Computed values

transition-state theory on optB88-vdW//r²SCAN+rVV10 run on pristine Cu(111), reaction SiH2(NEt2)2 → C8H21N2Si* + H* (by C-H scission; SiH2(NEt2)2 = bis(diethylamino)silane) at a full inhibitor layer of butanethiol (bound by BuSH → C4H9S* + ½ H2; 6.1 per nm²), 1.48 nm² periodic slab, gas held at 10 Pa (remark: not checked against measurements; a surface atom is drawn up, over an unknown barrier; from a constrained structure, not a true saddle; with estimated vibrations) finished: Arrhenius parameter E_a for the rate constant from the adsorbed state at 250 °C = 3.06 eV, log10 of the first-order rate constant for reaction of the adsorbed species, in s⁻¹, at 250 °C = -17.3, decadic logarithm of the reaction probability per incident molecule at 250 °C = -30.5
transition-state theory on optB88-vdW//r²SCAN+rVV10 run on amorphous HfO2 with 6.7 OH per 100 Å² of surface, reaction O-H* + Hf(NMe2)4 → O-Hf(NMe2)3* + HNMe2 (Hf(NMe2)4 = tetrakis(dimethylamido)hafnium) at a full inhibitor layer of 1,2,4-triazole (bound by triazole + OH* → C2H2N3* + H2O; 4.2 per nm²), less one molecule per cell,, 1.19 nm² periodic slab, gas held at 10 Pa (remark: not checked against measurements; one patch of a glass that a learned potential made; the top may be a constrained point on the way into the layer; with estimated vibrations) finished: Arrhenius parameter E_a for the rate constant from the adsorbed state at 250 °C = 0.69 eV, log10 of the first-order rate constant for reaction of the adsorbed species, in s⁻¹, at 250 °C = 6.5
transition-state theory on rev-vdW-DF2//r²SCAN+rVV10 run on bare TiN(100), reaction LaCp3 → C15H14La* + H* (by C-H scission, on the surface's metal atoms; LaCp3 = tris(cyclopentadienyl)lanthanum), 1.16 nm² cell, gas at 10 Pa (remark: this method missed its lab check on sticking probabilities) finished: Arrhenius parameter E_a for the rate constant from the adsorbed state at 250 °C = 1.03 eV, log10 of the first-order rate constant for reaction of the adsorbed species, in s⁻¹, at 250 °C = 3.7, lg(k_rev/s⁻¹), T = 250 °C = 3.4, decadic logarithm of the reaction probability per incident molecule at 250 °C = -6.0
transition-state theory on rev-vdW-DF2//r²SCAN+rVV10 run on pristine W(110), reaction TaCl5 → TaCl4* + Cl* at a full inhibitor layer of aniline (bound by aniline → C6H6N* + ½ H2; 2.7 per nm²), less one molecule per cell,, 1.48 nm² periodic slab, gas held at 10 Pa (remark: not checked against measurements; with estimated vibrations) finished: Arrhenius parameter E_a for the rate constant from the adsorbed state at 400 °C = 0.63 eV, log10 of the first-order rate constant for reaction of the adsorbed species, in s⁻¹, at 400 °C = 8.5, lg(k_rev/s⁻¹), T = 400 °C = 12.7, log10 of the site-normalised forward rate (s⁻¹) at 400 °C, reverse step neglected = 4.0